{"compound": "Ta4Al2CN", "space_group": "#164", "system": "neutral interstitial N, calculated in a cell of 32 atoms", "method": "DFT-r2SCAN", "largest displacement of a host atom [Å]": 0.132}
{"compound": "Cu5Hg2Al", "space_group": "Fmmm", "method": "DFT-r2SCAN", "mean density of states in a window of roughly ±0.4 eV centred on E_F [states/eV per atom]": 0.236}
{"compound": "NaAgIn2Te4", "space_group": "I-4", "system": "Pb substituting for Ag, 1 in 4", "method": "DFT (LDA)", "calculated largest energy gap near the Fermi level [eV]": 0.437, "calculated energy separation between the highest filled and lowest empty states [eV]": 0.000}
{"compound": "Ta3Ti2V2C7", "space_group": "R-3m", "system": "F substituting for C (next to 6 Ta), 14.3% F", "method": "DFT-r2SCAN", "unit cell dimension a [Å]": 3.047, "c [Å]": 55.95, "average distance from the dopant site to its 6 nearest neighbors [Å]": 2.502, "volume change per atom [%]": 4.620}
{"compound": "Ba2Mg6Ga3", "space_group": "P31m", "system": "Sn substituting for Ga, 1 in 9", "method": "PET-OMat-S (machine-learned potential)", "substitutional energy [eV]": -0.6}
{"compound": "LiRuO3", "space_group": "P21/m", "system": "(001) surface, 14.2 Å film", "method": "r²SCAN+rVV10", "γ_surf [J/m2]": 1.1}
{"compound": "Ta3Co2Cu", "space_group": "P4/mmm", "method": "MACE-MPA-0 (machine-learned potential)", "mean atomic volume [Å³ per atom]": 14}
{"compound": "Fe4PtNi", "space_group": "Pmmm", "system": "(110) surface, 8.3 Å film", "method": "HSE12s", "remark": "doubtful: it includes the strain energy of another functional's geometry", "γ_surf [J/m2]": 1.5}
{"compound": "AsSBr", "space_group": "#11", "method": "PET-OMAD-S+D3(BJ) (machine-learned potential)", "lowest zone-center optical phonon frequency (negative if imaginary) [1/cm]": 76.56}
{"compound": "Ba2ZnSe3", "space_group": "#62", "system": "neutral interstitial Se, calculated in a cell of 48 atoms", "method": "DFT-HSE06", "calculated largest energy gap near the Fermi level [eV]": 1.966, "calculated energy separation between the highest filled and lowest empty states [eV]": 1.966}
{"compound": "LaPt2PdSi2", "space_group": "#164", "method": "r²SCAN+SOC", "mean atomic volume [Å³ per atom]": 18}
{"compound": "Ba2MgZn3Ga4", "space_group": "#115", "system": "neutral interstitial Ba, calculated in a cell of 30 atoms", "method": "DFT-r2SCAN", "largest displacement of a host atom [Å]": 1.214}
{"compound": "La2STe2", "space_group": "#36", "system": "(100) face, thickness t = 9.0 Å", "method": "DFT-r2SCAN", "γ_surf [J/m2]": 0.6}
{"compound": "CaCrF5", "space_group": "C2/c", "system": "In substituting for Ca, 1 in 4", "method": "DFT-PBEsol", "total spin magnetic moment of the cell [Bohr magnetons]": 13, "largest on-site spin moment [Bohr magnetons]": 2.655}
{"compound": "Rb4Au2O", "space_group": "C2/m", "system": "(010) surface, 6.5 Å film", "method": "DFT-HSE06", "VBM depth below vacuum [eV]": 3.5}
{"compound": "K2ScInO4", "space_group": "P2/m", "system": "S substituting for O (next to 2 In and 1 Sc), 1 in 16", "method": "DFT-HSE06", "unit cell dimension a [Å]": 5.739, "b lattice parameter [Å]": 3.286, "c [Å]": 6.530, "average distance from the dopant site to its 3 nearest neighbors [Å]": 2.510, "volume change per atom [%]": 4.184}
{"compound": "LiAlPb2O6", "space_group": "#146", "method": "DFT-HSE06", "calculated largest energy gap near the Fermi level [eV]": 2.041, "calculated energy separation between the highest filled and lowest empty states [eV]": 2.041}
{"compound": "La2Se3", "space_group": "#11", "observed": "La2Se3 (I-43d): band gap = 2.3 eV", "method": "DFT-HSE06", "calculated E_g^dir [eV]": 1.431}
{"compound": "ScFe2CP", "space_group": "#63", "system": "neutral antisite Fe on the P sublattice, 30-atom simulation cell, with respect to the elemental phases", "method": "DFT-r2SCAN", "formation enthalpy [eV]": 4.0}
{"compound": "Cu2SnP2", "space_group": "P-3m1", "system": "(10-11) surface, 11.8 Å film", "method": "DFT-r2SCAN", "γ_surf [J/m2]": 0.5}
{"compound": "scheelite CaWO4", "system": "(101) face, thickness t = 9.5 Å", "method": "DFT-PBEsol", "calculated E_gap [eV]": 4.3}
{"compound": "TiSnS3Se", "space_group": "Pm", "system": "sheet, 1 layer", "method": "HSE06+D3", "⟨d_NN⟩ [Å]": 2.466, "vertical distance between the top and bottom atoms [Å]": 3.127, "unit cell dimension a [Å]": 3.565, "b lattice parameter [Å]": 12.43}
{"compound": "Cs4Sb2O5", "space_group": "#8", "method": "optB88-vdW", "E_f [eV per atom]": -1.7}
{"compound": "SrCoAsO6", "space_group": "#149", "method": "r²SCAN+rVV10", "largest on-site spin moment [Bohr magnetons]": 1.333}
{"compound": "Sc3Sb2Te", "space_group": "C2/m", "system": "Mn substituting for Sb, 1 in 10", "method": "DFT-r2SCAN", "substitutional energy [eV]": 4.9}
{"compound": "Rh6B2Sn3Bi2", "space_group": "#189", "system": "neutral B monovacancy (site 2 of 2), 26-atom simulation cell, with respect to the elemental phases", "method": "r²SCAN+SOC", "formation enthalpy [eV]": 1.7}
{"compound": "Y2PdAg", "space_group": "P4/mmm", "system": "(110) surface, 19.8 Å film", "method": "r²SCAN+rVV10", "WF [eV]": 3.3}
{"compound": "MnFePd3Ni3", "space_group": "#47", "method": "PBEsol+DMFT", "largest local d moment surviving at long times in the paramagnet [Bohr magnetons]": 3.918, "largest instantaneous d-shell magnetic moment [Bohr magnetons]": 4.016}
{"compound": "B2 ScCo", "system": "Ti atom occupying a Sc lattice site, 1/16 substitution", "method": "AM05", "remark": "doubtful: it includes the strain energy of another functional's geometry", "substitutional energy [eV]": -0.2}
{"compound": "NbCo2Sn", "space_group": "Pmma", "system": "neutral Sn vacancy (14-fold site), 32-atom cell", "method": "PBEsol+DMFT", "largest local d moment surviving at long times in the paramagnet [Bohr magnetons]": 0.568, "largest instantaneous d-shell magnetic moment [Bohr magnetons]": 1.728}
{"compound": "LaTi2Ga4", "space_group": "#139", "method": "DFT (LDA)", "remark": "doubtful: it includes the strain energy of another functional's geometry", "E_f [eV per atom]": -0.5}
{"compound": "TiV2C2", "space_group": "#71", "method": "HISS", "calculated E_gap [eV]": 0.0}